Simulation summary

Compound  Case  Method  Mean Ta-N bond length [Å]  Mean Ta-C bond length [Å]  Shortest C···H contact between neighbouring molecules [Å]  min. intermol. H-H dist. [Å]  min. intermol. C-C dist. [Å]
solid Ta(hmds)(CH2tBu)2(C3H9NSi) (CH2tBu has SMILES CC(C)(C)[CH2-], C3H9NSi has SMILES C[Si](C)(C)[N-2])  molecular crystal, space group P-1, Z = 4 in the primitive cell  rev-vdW-DF2  1.900  2.172  2.76  2.20  3.69